compound, system, method, remark, intrinsic-atomic-orbital (IAO) charge of O (ground state) [e]
La-doped HfO2/SiO2 gate stack on Si(001), O atom (bonded to 2 Si at 1.68 to 1.70 Å and 1 La at 2.69 Å; 2.9 Å from the defect's centre; 0.2 Å into the amorphous SiO2 from the SiO2/HfO2 interface nearest the channel's upper face) at an O vacancy with added H (charge +3; 2.2 Å into the amorphous HfO2 from the SiO2/HfO2 interface nearest the channel's upper face) in a stack, DFT-HSE06, one small model of the interface; includes a wider rearrangement of the stack; atoms move off their sites; the passivant doesn't stay bonded at the defect, -0.89